DFT results

When TaMo2Sb (P4/nmm) is calculated with r2SCAN, the magnetic moment per atom is 0.00 μB per atom.
When ZnGa2SnN4 (I-42m) is calculated with r2SCAN, the magnetic moment per atom is 0.00 μB per atom.